Simulation summary

head-to-tail 90° (101) domain wall in tetragonal PbTiO₃ containing a substitutional F_O defect, charge +1, defect at (0.5, 0.5, 0) of the non-polar parent's cell, one defect per 89 Å² of wall by r2SCAN+rVV10 → shortest bond length of F at its most favourable position at the domain wall 2.08 Å, net Bader charge of F at its preferred position at the wall -0.82 e, shortest bond distance around F in the more stable domain 1.98 Å, AIM charge of F (Bader partitioning) in the domain of lowest energy -0.80 e
F-doped 180° (010) domain wall (F on the O site) in the polar orthorhombic Pca2_1 phase of HfO₂, with the tetragonal pattern reversed and the polar layers in register, which is locally Pbca, charge +1, defect at (0.25, 0.75, 0.25) of the non-polar parent's cell, 3-fold O site, one defect per 53 Å² of wall by r2SCAN+rVV10 → shortest bond length of F at its most favourable position at the domain wall 2.14 Å, net Bader charge of F at its preferred position at the wall -0.82 e, shortest bond distance around F in the more stable domain 2.14 Å, AIM charge of F (Bader partitioning) in the domain of lowest energy -0.82 e